HSE run on zinc-blende AlAs in F-43m, Si on Al's site next to a vacancy of As, in its lowest form at each charge (remark: it may have changed its form; not checked against measurements) finished: transition level above the valence band top at -2% biaxial strain in the (001) plane in the most favourable orientation (0/-1) = 1.698 eV, transition level above the valence band top at -1% strain under uniaxial stress along [110] in the most favourable orientation (0/-1) = 1.538 eV